GGA-PBEsol predicts that AgPd$_{5}$Se (P4/mmm, No. 123) has an elastic stiffness constant C$_{44}$ of 57.49 GPa, a Poisson's ratio ν$_{H}$ in the Hill approximation of 0.365, a longitudinal acoustic velocity (polycrystalline average) of 4.594 km s⁻¹, a speed of sound (shear waves, polycrystal) of 2.120 km s⁻¹ and a Debye characteristic temperature from elastic data of 283.8 K.

MACE-MPA-0 (machine-learned potential) predicts that Al$_{4}$In$_{2}$Ag$_{5}$LiSe$_{12}$ (I-4, No. 82) has an elastic stiffness constant C$_{44}$ of 20.51 GPa, a max. Γ phonon freq. (computed cell) of 355.2 1/cm, a ΔE$_{mix}$ vs. I-4 Ag$_{3}$InAl$_{2}$Se$_{6}$ and I-4 Li$_{3}$InAl$_{2}$Se$_{6}$ of 0.141 meV/atom, a Poisson's ratio ν$_{H}$ in the Hill approximation of 0.351, a longitudinal acoustic velocity (polycrystalline average) of 3.624 km s⁻¹ and a speed of sound (shear waves, polycrystal) of 1.734 km s⁻¹.

MACE-MPA-0 (machine-learned potential) gives CuCr$_{2}$MnN (P4/mmm, No. 123) an elastic stiffness constant C$_{44}$ of 86.58 GPa, a Poisson's ratio ν$_{H}$ in the Hill approximation of 0.269, a longitudinal acoustic velocity (polycrystalline average) of 6.421 km s⁻¹, a speed of sound (shear waves, polycrystal) of 3.610 km s⁻¹ and a Debye characteristic temperature from elastic data of 539.1 K.

SevenNet-0 (machine-learned potential) predicts that Zr2Ti3Ir (R-3m) has an elastic stiffness constant C$_{44}$ of 17.42 GPa, a Poisson's ratio ν$_{H}$ in the Hill approximation of 0.444, a longitudinal acoustic velocity (polycrystalline average) of 4.650 km s⁻¹, a speed of sound (shear waves, polycrystal) of 1.472 km s⁻¹ and a Debye characteristic temperature from elastic data of 188.2 K.